* orthorhombic K4Pd2H6BrCl (No. 44): DFT-r2SCAN ΔE_mix vs. Amm2 K2PdH3Cl and Amm2 K2PdH3Br 0.708 meV per atom